{"formula": "aqueous complexation reaction [Ga(H₂O)₆]³⁺ + C₅H₈NO₂⁻ = [Ga(C₅H₈NO₂)(H₂O)₄]²⁺ + 2 H₂O", "case": "ligand, in any protonation state: L-prolinate", "xc": "r2SCAN-D4/SMD//B3LYP-D4 with 12 explicit outer waters", "remark": "the same calculation in ωB97M-V/SMD missed its lab check; the method's mean absolute error on like measurements is 2.9 log units", "log10 of the binding constant at 25 °C": 10.8}
{"formula": "the aqueous equilibrium [Ba(H2O)9]²⁺ + NH3 ⇌ [Ba(NH3)(H2O)8]²⁺ + H2O", "xc": "PBE0-D3(BJ)/SMD//B3LYP-D4 with no outer waters", "remark": "the same calculation in ωB97M-V/SMD missed its lab check; the method's mean absolute error on like measurements is 10.0 log units", "log10 of the binding constant at 25 °C": 0.3}